Simulation summary

We ran rev-vdW-DF2 on an ordered monolayer of the carboxylic acid C8H8O2 (R-COOH → RCOO* + H*, R = benzyl, H* on a surface anion) on pristine AlN(10-10) (molecular coverage 4.32 nm⁻², 2 per periodic cell) (remark: this kind of calculation missed its lab check; such tilts were far too large) and found that its mean tilt angle θ of the tails relative to the surface normal is 34 deg.